First-principles data

Ag4 Ca1 Ge2 Pb1 S8 (P222) was studied in PBEsol (remark: doubtful: the gap is so narrow that the bands may be inverted), where its hole effective mass (harmonic mean over directions) equals 0.346 m_e. N6 Zn1 (C2) was studied in optPBE-vdW, where its hole effective mass (harmonic mean over directions) equals 1.991 m_e. Ge2 S3 Sn1 (Pmmn) was studied in LAK (remark: doubtful), where its hole effective mass (harmonic mean over directions) equals 0.178 m_e. Within r2SCAN, Ba2Zn2PAsO (Cm) (remark: doubtful) is found to have a hole effective mass (harmonic mean over directions) of 0.504 m_e. Within HSE06, Ba4Al6O12Te (I-43m) (remark: doubtful) is found to have a hole effective mass (harmonic mean over directions) of 2.257 m_e. Within r2SCAN, As6 O12 W1 (R-3) is found to have a hole effective mass (harmonic mean over directions) of 1.284 m_e. Al4GaSb5 (I-4) was studied in LDA, where its hole effective mass (harmonic mean over directions) equals 0.157 m_e. Rb4KNaLi2Te4 (I-42m) was studied in optB86b-vdW (remark: doubtful), where its hole effective mass (harmonic mean over directions) equals 1.132 m_e. Within r2SCAN+D3(BJ), C14H16Cl2N2O6 (P-1) (+2.4% biaxial strain in the (100) plane) (remark: doubtful: the result may have an error that comes from the set-up or the analysis) is found to have a hole effective mass (harmonic mean over directions) of 3.844 m_e. C₁₆H₄F₁₀N₄ (P-1) (under 2 GPa pressure) was studied in HSE06+D3(BJ) (remark: doubtful), where its hole effective mass (harmonic mean over directions) equals 3.575 m_e. Within PBEsol, F5 Ga1 Zn1 (Immm) is found to have a hole effective mass (harmonic mean over directions) of 1.914 m_e. Al2 O4 Sr1 (P2₁/m) was studied in PBEsol (remark: doubtful), where its hole effective mass (harmonic mean over directions) equals 1.029 m_e. Fe1 P4 Ru1 (P2/m) (-1% (001) biaxial strain) was studied in PBEsol (remark: doubtful: the gap is so narrow that the bands may be inverted), where its hole effective mass (harmonic mean over directions) equals 0.364 m_e. Within PBEsol, Hg1 Pb2 S5 Sn2 (Cm) (+1% (001) biaxial strain) is found to have a hole effective mass (harmonic mean over directions) of 0.241 m_e, an elastic strain energy of 0.922 meV/atom and a ⟨σ_∥⟩ (tension positive) of 0.636 GPa. wurtz-stannite MgCu₂SiS₄ was studied in GLLB-SC, where its hole effective mass (harmonic mean over directions) equals 0.885 m_e. Within LDA, Cu1 H1 (P6₃mc) ((0001) in-plane biaxial strain of +2.4%, no out-of-plane cell relaxation) is found to have a hole effective mass (harmonic mean over directions) of 0.441 m_e, an elastic strain energy of 7.166 meV/atom and a ⟨σ_∥⟩ (tension positive) of 6.379 GPa. Si5 Sn1 (R32) was studied in PBEsol (remark: doubtful: the gap is so narrow that the bands may be inverted), where its hole effective mass (harmonic mean over directions) equals 0.231 m_e. Within LMBJ, Bi1 O6 P1 Sr1 (P312) (remark: doubtful) is found to have a hole effective mass (harmonic mean over directions) of 6.329 m_e. Br3 C1 F1 (Pnma) (under 6 GPa pressure) was studied in LDA, where its hole effective mass (harmonic mean over directions) equals 2.054 m_e. C17H22O5S (P1) was studied in optB86b-vdW (remark: doubtful), where its hole effective mass (harmonic mean over directions) equals 7.078 m_e. Within vdW-DF-C09, As1 S2 (C2/m) (-1% uniaxial deformation along [010]) is found to have a hole effective mass (harmonic mean over directions) of 0.374 m_e. Within r2SCAN+D3(BJ), Bi1 F6 N1 S2 (Cmmm) (shear strain of +1.5% between the [100] and [010] directions) (remark: doubtful) is found to have a hole effective mass (harmonic mean over directions) of 1.186 m_e. NaLiPb2Cl6 (R3) was studied in vdW-DF2, where its hole effective mass (harmonic mean over directions) equals 2.894 m_e. Within rVV10, C22H18O2 (P-1) (remark: doubtful) is found to have a hole effective mass (harmonic mean over directions) of 3.850 m_e. Within PBEsol+D3(BJ), C₁₇H₁₀N₅O₈S₄ (P-1) (remark: doubtful) is found to have a hole effective mass (harmonic mean over directions) of 2.986 m_e. Within r2SCAN, Al3 As2 Cu1 S2 (P-4m2) is found to have a hole effective mass (harmonic mean over directions) of 0.587 m_e, a G_VRH of 39.92 GPa, an E_Hill of 103.0 GPa, a second-order elastic constant C11 of 151.3 GPa and a second-order elastic constant C12 of 35.08 GPa. C₁₀H₈N₂ (P2₁/c) (+3% uniaxial deformation along [001]) was studied in r2SCAN+D3(BJ) (remark: doubtful), where its hole effective mass (harmonic mean over directions) equals 3.537 m_e. Within PBEsol, ordered In₀.₂₅Sc₀.₇₅N (R3m) (+2.4% (0001) biaxial strain) is found to have a hole effective mass (harmonic mean over directions) of 0.647 m_e, an elastic strain energy of 12.89 meV/atom and a ⟨σ_∥⟩ (tension positive) of 5.916 GPa. Within HSE06, F9 Ga1 Sc2 (P-3m1) (-3.6% uniaxial deformation along [0001]) (remark: doubtful) is found to have a hole effective mass (harmonic mean over directions) of 3.027 m_e. C₂H₈IN (C2/m) (under 4.5 GPa pressure) was studied in HSE06+D3(BJ) (remark: doubtful), where its hole effective mass (harmonic mean over directions) equals 1.990 m_e. Be1 Mg3 S2 Se2 (R3m) was studied in rSCAN, where its hole effective mass (harmonic mean over directions) equals 0.640 m_e. ordered Cd₀.₅Hg₀.₂₅Zn₀.₂₅S (Pm) was studied in PBEsol, where its hole effective mass (harmonic mean over directions) equals 0.266 m_e.